DFT results

At the PBEsol level, Ti substituting for Hf (next to 6 C) in Hf4C3N in Pm-3m (1 in 16) (remark: doubtful: it includes the strain energy of another functional's geometry) shows a substitution energy of 0.44 eV.
At the r2SCAN level, a substitutional Cu impurity at the Zn site in CdZn₂O₃ in No. 44 (sublattice concentration 1/10) (remark: doubtful: it includes the strain energy of another functional's geometry) shows a substitution energy of 2.50 eV.